Simulation summary

| Crystal | Symmetry | Functional | Result |
|---|---|---|---|
| CrNi5As | P4/mmm | r²SCAN + spin-orbit coupling | orbital moments (spins along c, Cr) 0.014 μB; orbital moments (spins along a, Cr) 0.027 μB |
| tetragonal barium gold bromide (BaAu2Br8) | I422 | r²SCAN+rVV10 | quadrupole coupling size (Au) 13.0 MHz; highest NQR line (Au) 7.20 MHz |
| orthorhombic Ti6Rh5Au intermetallic | Immm | r2SCAN | field gradient Vzz (Au) 8.01 ×10²¹ V/m²; field gradient's asymmetry (Au) 0.15; quadrupole coupling size (Au) 106 MHz; highest NQR line (Au) 53.2 MHz |
| Ba2YInSe5 | Cmc21 | HSE06 + spin-orbit coupling | undoped carriers of each sign (900 K) 2.7e+14 per cm³ |